Simulation summary

monoclinic gallium oxide | r²SCAN | ΔE_f: -2.09 eV/atom [measured: formation enthalpy = -2.2459 eV/atom (298 K)]
AlAs2Ga2N (No. 156) | r²SCAN+SOC | ΔE_f: -0.25 eV/atom
titanium molybdenum zirconium nitride (TiMo2Zr6N3) (No. 12) | PET-OMat-S (machine-learned potential) | ΔE_f: -0.76 eV/atom
NiAlSn intermetallic (No. 216) | RPA@r²SCAN | ΔE_f: -0.36 eV/atom
Pb2S2Se3Zn3 (No. 160) | r²SCAN | ΔE_f: -0.66 eV/atom
BeCdSeTe (Cc) | r²SCAN | ΔE_f: -0.64 eV/atom
Ga3Al2N4Sb (Cm) | LDA (remark: doubtful: it includes the strain energy of another functional's geometry) | ΔE_f: -0.71 eV/atom
ZnInAlSe3Te (P1) | LDA | ΔE_f: -0.59 eV/atom
RuPt2Li intermetallic (No. 123) | LAK | ΔE_f: -0.24 eV/atom
Cs2SnCl5I (I4mm) | r²SCAN | ΔE_f: -1.69 eV/atom
Na2TiCl6 (sodium hexachlorotitanate) (No. 164) | PBEsol | ΔE_f: -1.68 eV/atom
As3In4P (No. 12) | r²SCAN | ΔE_f: -0.14 eV/atom
CsNaTe (P-6m2) | vdW-DF3-opt1 | ΔE_f: -1.00 eV/atom
MoP2 (molybdenum diphosphide) (No. 12) | LDA (remark: doubtful: it includes the strain energy of another functional's geometry) | ΔE_f: -0.62 eV/atom
hafnium carbide (Hf5C) (No. 166) | optPBE-vdW | ΔE_f: -0.32 eV/atom
BaZnGa3 (I4mm) | r²SCAN+SOC | ΔE_f: -0.45 eV/atom